Computed values

Calculations on the neutral Pb_Te defect in trigonal Pb₃SeTe₂ [P3̄m1] (24-atom cell, from the pure elements) with SevenNet-l3i5 (machine-learned potential) yield a formation energy of 1.69 eV.